{"compound": "Hf5NbRu6", "space_group": "Immm", "system": "(001) surface, 13.6 Å film", "method": "BEEF-vdW", "work function φ [eV]": 4.41}
{"compound": "Sc-Al compound ScAl2", "space_group": "Cmmm", "system": "neutral aluminum self-interstitial, in the aluminum-rich limit, using a cell of 72 atoms", "method": "r2SCAN", "ΔEf [eV]": 2.68}